At the DFT-r2SCAN level, the Co2RhFe (100) surface [I-4m2, #119] (3.6 Å film) shows a density of states within about 0.2 eV of the Fermi level of 0.621 states/eV per atom, a spin polarisation near the Fermi level of -53.51 % and a largest spin moment on one atom of 3.358 μB.
At the HISS level, Pb substituting for Ag in AgPdY2 [Fm-3m, #225] (25% Pb) shows a density of states within about 0.4 eV of the Fermi level of 0.524 states/eV per atom.
At the r2SCAN+rVV10 level, a neutral Y interstitial in Mo6YSe8 [R-3, #148] (30-atom cell) shows a density of states within about 0.4 eV of the Fermi level of 0.210 states/eV per atom.
At the MACE-MPA-0 (machine-learned potential) level, SnTaSe2 [P-6m2, #187] shows an elastic constant C44 of 8.10 GPa and a Poisson's ratio (Hill average) of 0.335.
At the HISS level, the WTi2CaO8 (100) surface [C2/m, #12] (3.5 Å film) shows an ionization potential of 6.3 eV.
According to DFT-PBEsol, Ga4Zn2ZrHf [I4/mmm, #139] has a bulk modulus of 117 GPa.
According to DFT-HSE06, PbPd3Mg2 [C2/m, #12] has a calculated band gap of 0.0 eV.
According to PET-OMAD-S (machine-learned potential), Pb substituting for Sb in TiPd5Sb [P4/mmm] (1 in 4) has a substitution energy of 0.8 eV.
At the DFT-PBEsol level, WMnGa2O8 [Cmmm, #65] shows a net moment of 0.2 μB per atom.
At the MACE-MPA-0 (machine-learned potential) level, Rh2BaSb [R-3m, #166] shows a volume of 26 Å³ per atom.
According to BEEF-vdW, a 2D form of ZnPS3 [R-3, #148] (4 layers) has an ionization potential of 6.5 eV.
At the DFT-HSE06 level, the LuPo (110) surface [Fm-3m, #225] (10.9 Å film) shows a calculated band gap of 0.0 eV.